reaction Ru(CH3NC(CH3)NCH2)(Me-amd)(CO)2* → Ru(Me-amd)(CO)2* + CH3NC(CH3)NCH2* on Ru(10-11), Me-amd: N,N'-dimethylacetamidinate | harmonic transition-state theory on r²SCAN+rVV10//rev-vdW-DF2 (remark: the same calculation in rev-vdW-DF2 missed its lab check on barriers) | log10 of the forward rate constant in s⁻¹ (200 °C): 11.5 | log10 of the forward rate constant in s⁻¹ (300 °C): 11.9 | log10 of the forward rate constant in s⁻¹ (400 °C): 12.2 | log10 of the backward rate constant in s⁻¹ (300 °C, per site at unit coverages): 1.1
In-Zn-O in the amorphous phase (In:Zn at. ratio 1:3), H atom (neighbours Zn at 1.77 Å (which has 3 O), In at 1.87 Å (5 O); nearest O at 2.55 and 2.69 Å) at an O vacancy holding one H (charge +1; as H on metal; the missing O was bonded to 3 In and 1 Zn; nearest metals Zn at 2.0 Å, In at 2.1 Å, In at 2.2 Å, In at 2.7 Å and Zn at 2.8 Å) | HSE06 on r²SCAN geometries (remark: such values missed their lab check, which had only other elements; a learned potential made the glass) | quadrupole coupling C_Q of ²H: 0.047 MHz | field-gradient asymmetry η: 0.63
gaseous Ge(O)Me, name: methyloxogermanium | ωB97M-V//ωB97X-D3(BJ) (remark: spin-contaminated) | O 2p share of the orbital emptied by vertical ionization: 49 % | Ge 4p share of the orbital emptied by vertical ionization: 15 % | Ge 4s share of the orbital emptied by vertical ionization: 15 % | C 2p share of the orbital emptied by vertical ionization: 13 % | share of the orbital emptied by vertical ionization that lies outside the free atoms' occupied shells: 4 % | root-mean-square radius of the orbital emptied by vertical ionization: 1.8 Å
clean Si(111)-2×2 with adatoms, band of the symmetric C-H stretch of CH3 bonded to Si (one mode per cell) at the reacting site after the step SiH3CH3(g) → SiH2CH3* + H* (at an adatom and the nearest rest atom (bare Si and bare Si)), A_cell = 1.5 nm² | DFT-PBEsol (remark: the product may have lower forms) | mean length of the stretching bonds: 1.104 Å
amorphous InGaZnO4, Ga atom (neighbours O at 1.89, 1.94, 1.97 and 1.97 Å; H at 1.69 Å; nearest metal In at 3.00 Å; 1.69 Å from the defect) at an O vacancy holding one H (charge +1; as H on metal; the missing O was bonded to 2 In, 1 Ga and 1 Zn; nearest metals Ga at 2.0 Å, In at 2.3 Å, Zn at 2.3 Å, In at 2.4 Å and Zn at 3.3 Å) | HSE06 ΔSCF on r²SCAN geometries (remark: not checked against measurements; a learned potential made the glass; without the cell's charged background, about 0.2 eV higher per unit of positive charge) | core-level Ga 2p binding-energy shift (relative to its element's mean in the defect-free film): 0.46 eV
lithium–chlorine neutral-atom pair in isolation, collision treated classically, repulsive wall only, lowest state found, as a function of relative translational energy | scalar-relativistic Hartree-Fock (remark: not checked against measurements) | momentum-transfer cross section (at 100 eV): 1.53 Å² | momentum-transfer cross section (at 300 eV): 0.699 Å² | momentum-transfer cross section (at 1000 eV): 0.261 Å² | momentum-transfer cross section (at 3000 eV): 0.0817 Å²
clean MgO(100), etch step HF(g) → F (on 1 Mg) + H (on 1 O) (HF splitting its H-F bond, starting over Mg and O), 1.41 nm² slab model | r²SCAN+rVV10 | zero-point correction to the reaction energy (from the separated reactants to the product): 0.08 eV
wurtzite ZnO [P63mc], interstitial Cu | hybrid DFT (HSE06) (remark: a lower state may be missing; this method missed its lab check) | highest stable charge: 2 e | lowest stable charge: 0.00 e
[Cu(C₂O₄)(OH)(H₂O)₂]- (solvent: water), square pyramidal, doublet, ligand bound by 2 carboxyl O; ligand, in any protonation state: oxalate | ωB97M-V/SMD//B3LYP-D4 with no outer waters | Wiberg bond order from Cu to the ligand's carboxyl O: 0.20 | Wiberg bond order from Cu to hydroxide: 0.31 | lowest Wiberg bond order from Cu to water: 0.06 | highest Wiberg bond order from Cu to water: 0.14
La-substituted AlN in the rocksalt structure (La cation-site fraction 4.17%), fully relaxed, single Al₄₆La₂N₄₈ SQS | DFT (r2SCAN) (remark: not checked against measurements) | lattice constant a: 4.120 Å
YCoGa5 [P4/mmm], r2SCAN structure | hybrid DFT (HSE06) | product ρλ of resistivity and mean free path (constant mean free path, along a): 13.9 ×10⁻¹⁶ Ω m² | product ρλ of resistivity and mean free path (constant mean free path, along c): 29.1 ×10⁻¹⁶ Ω m² | product ρλ of resistivity and mean free path (constant mean free path, from the conductivity's mean over directions): 16.8 ×10⁻¹⁶ Ω m²
aqueous Ge-Si oxidation by CH3CO3H (SiGe cluster model: Ge(GeH₃)(SiH₃)(OH)-SiH₃), 1 M etchant, +3 explicit H2O, multi-step oxidation | ωB97M-V/SMD//B3LYP-D4 (remark: this method missed its lab check) | electronic energy of the product complex relative to the separated reactants: -498.7 kJ/mol